Computed values

We ran DFT-HSE06 on Au₄NaKRb₂Se₂S₂ (Imm2) and found that its highest phonon frequency at q = 0 for the cell used in the calculation is 328.0 cm-1.

We ran DFT-PBEsol on strontium molybdate (P2₁/m) and found that its highest phonon frequency at q = 0 for the cell used in the calculation is 909.4 cm-1.

We ran PBEsol+D3(BJ)-ATM on ScMgNS (P4/mmm) and found that its highest phonon frequency at q = 0 for the cell used in the calculation is 523.3 cm-1.

We ran DFT-r2SCAN on SnIn₃AlO₈ (Cm) and found that its highest phonon frequency at q = 0 for the cell used in the calculation is 777.9 cm-1 and its formation energy referenced to the C2/m phases of In₄SnO₈ and Al₄SnO₈ is 5.058 meV per atom.

We ran PET-OMat-S (machine-learned potential) on Ti₂HfC₂ (Immm) and found that its highest phonon frequency at q = 0 for the cell used in the calculation is 626.6 cm-1.

We ran HISS+SOC on La₂O₂BrI (P4mm) and found that its highest phonon frequency at q = 0 for the cell used in the calculation is 545.5 cm-1.

We ran DFT-r2SCAN on Cs₂AsNO₆ (Pmm2) and found that its highest phonon frequency at q = 0 for the cell used in the calculation is 1383 cm-1.

We ran MACE-MPA-0 (machine-learned potential) on NiAuSn4 (P4/mmm) and found that its highest phonon frequency at q = 0 for the cell used in the calculation is 149.9 cm-1.

When ZnCdAl2Ga2O8 (C2/m) is calculated with DFT-PBEsol, the highest phonon frequency at q = 0 for the cell used in the calculation is 703.2 cm-1 and the formation energy referenced to the C2/m phases of ZnCdGa₄O₈ and ZnCdAl₄O₈ is 19.37 meV per atom.

When Al₂AgCuMg₂ (C2/m) is calculated with SevenNet-0 (machine-learned potential), the highest phonon frequency at q = 0 for the cell used in the calculation is 410.6 cm-1 and the formation energy referenced to the Imma phases of MgCuAl and MgAgAl is 1.563 meV per atom.

When Nb₂KCsO₆ (R3m) is calculated with MACE-MPA-0 (machine-learned potential), the highest phonon frequency at q = 0 for the cell used in the calculation is 822.5 cm-1.

We ran PET-MAD-S 1.6 (machine-learned potential) on discandium carbide (R3̄m) and found that its highest phonon frequency at q = 0 for the cell used in the calculation is 540.5 cm-1.